Task: estimate the r²SCAN+U+rVV10 result for FeScSb2O6 in Immm.
Answer: magnetization M 0.00 μB per atom